{"compound": "SnSi7", "space_group": "P-4m2", "system": "+1.2% biaxial strain in the (001) plane", "method": "vdW-DF-C09", "calculated band gap [eV]": 0.18}
{"compound": "MoP", "space_group": "P-6m2", "system": "-1% biaxial strain in the (11-20) plane", "method": "PET-OMat-S (machine-learned potential)", "lowest optical phonon at the zone centre (negative if imaginary) [cm⁻¹]": 383.7}
{"compound": "Ca2OTe", "space_group": "P4/nmm", "method": "r2SCAN+D4", "remark": "without LO-TO splitting", "highest zone-center phonon [cm⁻¹]": 426}
{"compound": "PtPbO4", "space_group": "Cmmm", "method": "mBEEF", "formation energy [eV per atom]": -0.78}
{"compound": "PbLi2Se2", "space_group": "P-3m1", "method": "PET-OMAD-S (machine-learned potential)", "shear modulus (Hill average) [GPa]": 21.51, "Young's modulus (Hill average) [GPa]": 54.37, "elastic constant C11 [GPa]": 62.94, "elastic constant C12 [GPa]": 22.23, "elastic constant C13 [GPa]": 26.88, "elastic constant C33 [GPa]": 68.45}
{"compound": "AlGa2P2As", "space_group": "P3m1", "method": "DFT-PBEsol", "bulk modulus [GPa]": 80}
{"compound": "PtTa5", "space_group": "Cmmm", "method": "DFT-r2SCAN", "density of states within about 0.2 eV of the Fermi level [states/eV per atom]": 0.734}
{"compound": "ordered CdSe0.125Te0.875", "space_group": "P-4m2", "method": "DFT-PBEsol", "remark": "doubtful: two programs disagree under PBEsol", "mean electronic relative permittivity": 9.057, "long-wavelength refractive index (mean over directions)": 3.010}
{"compound": "AlGaInAs3", "space_group": "P3m1", "system": "-1.5% strain applied along the [0001] axis", "method": "r2SCAN+D3(BJ)", "volume [Å³ per atom]": 24.1}
{"compound": "WNbSbP", "space_group": "Imm2", "system": "at the lattice parameters of NbWAsP", "method": "DFT (LDA)", "calculated band gap [eV]": 0.00}
{"compound": "LiAuNb", "space_group": "Cmme", "system": "under 3 GPa pressure", "method": "DFT-r2SCAN", "volume [Å³ per atom]": 16.1}
{"compound": "Al4Ti5Y", "space_group": "P4/mmm", "method": "DFT (LDA)", "calculated band gap [eV]": 0.00}
{"compound": "CuCaAsN", "space_group": "P4/nmm", "method": "DFT-HSE06", "lowest optical phonon at the zone centre (negative if imaginary) [cm⁻¹]": 94.99}
{"compound": "Ga2Sc2Y3N7", "space_group": "R-3m", "method": "r2SCAN+D3(BJ)-ATM", "hole mass (harmonic mean over directions) [m_e]": 0.661}
{"compound": "Fr2AgGaF6", "space_group": "Fm-3m", "method": "HSE03", "Poisson's ratio (Hill average)": 0.414}
{"compound": "aluminum vanadate", "space_group": "F-43m", "method": "BLYP+U", "Poisson's ratio (Hill average)": 0.382, "longitudinal speed of sound in a polycrystal [km/s]": 8.286, "transverse speed of sound in a polycrystal [km/s]": 3.624, "elastic Debye temperature [K]": 436.4}